DFT results

crystal & case & method & remark & result \\
\hline
non-crystalline In–Ga–Zn oxide with [In]:[Ga]:[Zn] = 2:2:1 & O atom (of a hydroxyl; neighbours Ga at 1.99 Å (which has 4 O), In at 2.24 Å (6 O), In at 2.25 Å (6 O); H at 0.988 Å; 0.99 Å from the defect) at interstitial H (charge +1; as a hydroxyl; nearest metals In at 2.6 Å, Ga at 2.6 Å, In at 2.7 Å, Ga at 2.7 Å and Ga at 3.0 Å) & r2SCAN ΔSCF & a learned potential made the glass; without the cell's charged background, about 0.2 eV higher per unit of positive charge & O 1s core-level binding energy shift relative to the O average in the defect-free film 2.24 eV \\
low-density a-InGaZnO4 (ρ = 5.24 g/cm³) & O atom (bonded to 2 In and 1 Ga; 2.93 Å from the defect) at an O vacancy holding one H (charge -1; as H on metal; the missing O was bonded to 2 Ga and 1 Zn; nearest metals Ga at 1.4 Å, Ga at 1.4 Å, Zn at 1.9 Å, Ga at 3.8 Å and In at 3.8 Å) & r²SCAN & not checked against measurements; a learned potential made the glass; metals trap two of the electrons, and in HSE06 such forms are almost never as stable as charge +1; without the cell's charged background, about 0.2 eV higher per unit of positive charge; with the core hole its sign may differ & initial-state O 1s core-level shift (CLS) from the mean O binding energy in the defect-free film -0.30 eV; initial-state O 1s core-level shift (CLS) from the same atom's binding energy in the pristine structure -0.12 eV \\